## monoclinic nickel diphosphide (No. 15)
r2SCAN meta-GGA results
formation energy per atom: -0.4 eV/atom
experiment: formation enthalpy -40 kcal/mol (298 K)

## Ba1 O7 P2 Pt1 (No. 15)
r2SCAN+rVV10 results
bulk modulus B: 37 GPa

## vanadium(IV) oxide (No. 14)
SCAN results
formation energy per atom: -2.6 eV/atom
experiment: formation enthalpy -1427.2 kJ/mol for V2O4 (alpha, 298 K)

## Au3 In1 O6 (No. 12)
phonons at Γ and the response to a field (r2SCAN) results
static dielectric constant ε$_{s}$ (AMSET input): 10.8
effective POP energy: 29 meV

## Cd4 P3 Sb1 (1 1 1) (No. 7)
r2SCAN meta-GGA results
surface energy σ: 0.5 J m⁻²

## chalcopyrite BeSiAs$_{2}$ (No. 122), temperature: 300, mass of: Be, mass: 28.1
Boltzmann equation in r2SCAN+rVV10, with Be's mass set to 28.1 results
average lattice thermal conductivity at room temperature (BTE, r2SCAN) with the atomic mass of one element changed: 97.23 W/(m K)
r2SCAN Boltzmann-transport lattice thermal conductivity κ$_{l}$ along the best-conducting direction at room temperature after mass substitution on one element: 97.95 W/(m K)
minimum over directions of the lattice thermal conductivity κ$_{l}$ at room temperature from r2SCAN Boltzmann transport with mass substitution on one element: 96.87 W/(m K)
κ$_{lat}$ anisotropy ratio (max/min) at room temperature from the r2SCAN phonon BTE with mass substitution on a single element: 1.01
mean phonon thermal conductivity of the isotopically pure crystal at room temperature from the Boltzmann transport equation in r2SCAN, with the mass of one element altered: 97.67 W/(m K)
r²SCAN BTE mode-averaged phonon linewidth normalized by frequency at room temperature with mass substitution on one element: 0.30 %

## In1 O4 W1 (No. 62), element: O
HSE06, with a core hole and no reference results
mean E$_{B}$(O 1s) from core-hole HSE06: 528.57 eV

## Dy2 Na1 O6 Ta1 (No. 146), gap: G0W0
the Bethe-Salpeter equation (on r2SCAN's bands) results
S$_{1}$ exciton binding energy (BSE): 1.147 eV
E(first bright exciton) − E(S$_{1}$): 328 meV
splitting between the lowest singlet and the first non-dark singlet: 0.000 meV
total oscillator strength of the first bright excitonic transition: 0.48 per nm³
f$_{osc}$ (first bright exciton, optimal polarization): 1.4 per nm³
ΔE$_{ST}$: 105.5 meV